At the HSE06 level, InBi2S4Cl (C2/m) shows a calculated band gap of 2.30 eV.

At the r2SCAN, of the electrons alone, at long wavelengths level, Nb2TiBa3O10 (Cmcm) shows a refractive index of 2.259 and a birefringence of 0.120.